{"compound": "HfPtGa", "space_group": "P-6m2", "method": "PBEsol+SOC", "density of states within about 0.2 eV of the Fermi energy [states/eV per atom]": 0.537, "mean magnitude of the group velocity on the Fermi surface [10⁵ m/s]": 4.827}
{"compound": "As1 Ni6 Si1", "space_group": "#123", "method": "PBEsol", "bulk modulus B_0 [GPa]": 225}
{"compound": "Cl4 Na1 O1 Ta1", "space_group": "#5", "system": "-2.4% (100) biaxial strain", "method": "MACE-MPA-0+D3(BJ) (machine-learned potential)", "remark": "without LO-TO splitting", "highest optical phonon frequency at Γ [cm-1]": 642}
{"compound": "Li1 P1 Sr1", "space_group": "#129", "method": "LDA", "volume [A^3/atom]": 20.6}
{"compound": "YLuNb2O8", "space_group": "I-4", "method": "r²SCAN", "remark": "doubtful", "average electron effective mass [m₀]": 2.34}
{"compound": "CaBeSi2As4", "space_group": "I-4", "method": "r²SCAN", "remark": "doubtful", "average electron effective mass [m₀]": 0.26}
{"compound": "Al1 B1 Ga2 P4", "space_group": "#156", "system": "-1.5% (10-10) biaxial strain", "method": "PET-MAD-S 1.6 (machine-learned potential)", "lowest q = 0 optical phonon frequency ν_opt (minus sign if imaginary) [cm-1]": 75.67}
{"compound": "AuCu I", "system": "[110] axis strained by +2%, remaining dimensions unchanged", "method": "HSE06", "remark": "without LO-TO splitting", "highest optical phonon frequency at Γ [cm-1]": 177}
{"compound": "Al1 Ga1 Sc2", "space_group": "#225", "method": "PBEsol", "lowest q = 0 optical phonon frequency ν_opt (minus sign if imaginary) [cm-1]": 184.5}
{"compound": "Hf1 N4 Ti1 Zr2", "space_group": "#25", "method": "SevenNet-l3i5 (machine-learned potential)", "volume [A^3/atom]": 11.5}
{"compound": "Al1 In1 Sb2", "space_group": "#160", "system": "[11-20] axis strained uniaxially by -0.8%", "method": "PET-OMAD-S (machine-learned potential)", "lowest q = 0 optical phonon frequency ν_opt (minus sign if imaginary) [cm-1]": 30.44}
{"compound": "Ag1 O4 P1 Sr1", "space_group": "#82", "method": "r²SCAN", "theoretical band-gap energy [eV]": 2.66}
{"compound": "Br3 I1 Pd2 Se2", "space_group": "#6", "method": "r2SCAN+rVV10", "crystallographic density D_x [g cm⁻³]": 6.054, "average nearest-neighbor distance ⟨d_NN⟩ [angstrom]": 2.591, "lattice parameter a [angstrom]": 6.621, "unit cell dimension b [angstrom]": 3.704, "cell length c [angstrom]": 8.867, "angle β between the conventional lattice vectors a and c [°]": 111.5}
{"compound": "Li1 Pt1 Ta1 Zn1", "space_group": "#216", "method": "MVS", "theoretical lowest direct band-gap energy E_dir [eV]": 1.505}
{"compound": "Br3 Cl1 H3 I2 Li3", "space_group": "#8", "system": "-0.5% (001) biaxial strain", "method": "AM05", "elastic strain energy [meV atom⁻¹]": 0.104, "average of the two in-plane principal stresses (tension taken as positive) [GPa]": -0.114}
{"compound": "Ba2 O5 Rb1 Ta1", "space_group": "#71", "method": "PBEsol", "θ_D from the mean sound velocity [K]": 301.0}
{"compound": "Al1 Cu1 Hf1 Ni1", "space_group": "#216", "method": "RPA@r2SCAN", "E_f [eV per atom]": -0.48}
{"compound": "As7 Ga4 In3", "space_group": "#160", "method": "r²SCAN", "volume [A^3/atom]": 25.2}
{"compound": "Mo1 Rh2", "space_group": "#71", "method": "r²SCAN", "λ": 0.871, "electronic mean free path at T = 300 K [nm]": 3.711}
{"compound": "As1 Ga4 N3", "space_group": "#156", "system": "+1.5% (10-10) biaxial strain", "method": "PBEsol", "λ": 0.407, "electronic mean free path at T = 300 K [nm]": 10.50}
{"compound": "Ag1 La1 Se4 Sr2", "space_group": "#10", "system": "in the NaSr2LaSe4 lattice", "method": "r²SCAN", "average nearest-neighbor distance ⟨d_NN⟩ [angstrom]": 3.041, "average distance from the Ag site to its 6 nearest neighbors [angstrom]": 3.062}
{"compound": "Al2 Ga1 In1 N4", "space_group": "#111", "system": "at a pressure of 10 GPa", "method": "r²SCAN", "remark": "without LO-TO splitting", "highest optical phonon frequency at Γ [cm-1]": 730}
{"compound": "In1 N4 Sc2 Y1", "space_group": "#25", "method": "SevenNet-0 (machine-learned potential)", "lowest q = 0 optical phonon frequency ν_opt (minus sign if imaginary) [cm-1]": 108.6}
{"compound": "Cu2 P2 Zr1", "space_group": "#164", "method": "MS-PBEl", "density of states within about 0.2 eV of the Fermi energy [states/eV per atom]": 0.128}